According to r2SCAN meta-GGA, Sc₂₃WSe₂₄S₂₄ (space group P1) has a magnetic moment of 0.00 μB/atom.

According to r2SCAN+rVV10, the Agᵢ defect in MgHg₂Cd₂Te₅ (space group I4̄m2) (remark: may include the filling of a band) has a binding energy of one added Ag atom of -1.39 eV.

At the r2SCAN+rVV10 level, the (111) surface of Lu₆Al₂C (space group Fm3̄m) shows a work function of 3.90 eV.

At the r2SCAN meta-GGA level, Ta3W5 (space group Im-3m) shows a formation energy of -0.10 eV/atom.

At the r2SCAN meta-GGA level, the (11-20) surface of rhombohedral Sb (space group R-3m) shows an adsorption energy of whole H2O in r2SCAN of -0.16 eV.

At the r2SCAN meta-GGA level, Sc₂BiTe (space group Pbcm) shows a bulk modulus of 64 GPa.

At the the study of doping limits (r2SCAN, against HSE06's band edges) level, TaNb₃V₄O₂₀ (space group Pm) shows a p-type doping limit above the valence-band top of 1.90 eV.

According to r2SCAN+rVV10, the (102̄) surface of Ca₂Ga₂GeO₇ (space group P2₁) has a surface energy of 1.14 J/m2.

At the r2SCAN meta-GGA level, the (101) surface of MoMnAs₂ (space group Pmn2₁) (slab: large) shows an adsorption energy of OH by r2SCAN of -0.871 eV.

At the r2SCAN meta-GGA level, pyrochlore Yb₂Ti₂O₇ shows a density of 7.32 g/cm³, an energy above competing phases of -14 meV/atom and a cohesive energy of 6.47 eV/atom. As measured, it has a density of 7310 kg/m³.

According to r2SCAN+rVV10, Sr₂Pd₆Sn (space group C2/m) has a volume of 19.8 Å³/atom.

At the HSE06 hybrid DFT level, Li5Fe7O12 (space group C2) shows a computed least direct gap of 1.57 eV, a density of 4.75 g/cm³ and an energy above competing phases of 26 meV/atom.

At the r2SCAN meta-GGA level, Y11FeAl20O48 (space group F222) (remark: the magnetic order is undecided) shows a largest atomic moment of 4.00 μB, a magnetisation of 0.07 T and a lead of parallel spins over the best other order of 0.0 meV per magnetic atom.

According to r2SCAN meta-GGA, Ba3Ru2O7 (space group I4/mmm) has a share of the equilibrium shape on {001} of 51 %.

According to r2SCAN+rVV10, RhIn₃₁Sb₃₂ (space group P4̄3m) has a formation energy of -0.18 eV/atom.

According to r2SCAN meta-GGA, Mg4ZnS5 (space group I-4m2) has a bulk modulus of 63 GPa.